* orthorhombic ordered Sc0.6In0.4N in Immm: TASK calculated Eg^dir 2.051 eV
* monoclinic TiSn2Se6 in C2/m, on the lattice of ZrSn2Se6: r²SCAN+rVV10 electronic DOS in a window of about ±0.2 eV centered on the Fermi energy 0.122 states/eV per atom
* tetragonal TbAgTe2 in P-421m: MS0 total magnetic moment per atom 0.00 μB per atom
* tetragonal BSb in P42/mnm: DFT-HSE06 calculated band-gap energy 1.17 eV
* tetragonal Al3PAs2 in I-4m2, +1% biaxial strain in the (001) plane: DFT-PBEsol atomic volume 22.3 A^3/atom
* Cs3Au3P2 in R-3m: v2-sregTM hole effective mass (harmonic mean over directions) 0.667 m₀
* trigonal Al6N2PAs3 in P3m1: MACE-MPA-0 (machine-learned potential) elastic stiffness c44 32.69 GPa, Hill-averaged Poisson ratio 0.355, HV (empirical estimate) 4.434 GPa, speed of sound (longitudinal, polycrystalline) 6.215 km s⁻¹, isotropic aggregate VS 2.945 km s⁻¹, elastic-constant Debye temperature TD 374.9 K
* orthorhombic TiAu5 in Cmmm, at 15 GPa: DFT-r2SCAN atomic volume 16.0 A^3/atom